methylated amorphous SiO₂ with 2.8 Si-CH₃/nm² and 1.4 OH/nm² (model of SiOCH), benzoic acid adsorbed, 1.45 nm² of surface per supercell by transition-state theory on optB88-vdW//r2SCAN+rVV10 (remark: not checked against measurements; one patch of a glass that a learned potential made; the slab may have a lower form) => Arrhenius activation energy of molecular desorption (250 °C) 0.95 eV, log10 of the rate constant of molecular desorption in s⁻¹ (150 °C) 6.7, log10 of the rate constant of molecular desorption in s⁻¹ (250 °C) 8.9, log10 of the rate constant of molecular desorption in s⁻¹ (350 °C) 10.3, log10 of the rate constant of molecular desorption in s⁻¹ (450 °C) 11.4